{"formula": "ThGa₂", "sg": "P6/mmm, no. 191", "case": "-1.5% biaxial strain parallel to (0001)", "xc": "DFT (PBEsol)", "lowest ω_opt(Γ) (< 0 if imaginary) [cm^-1]": 33.57}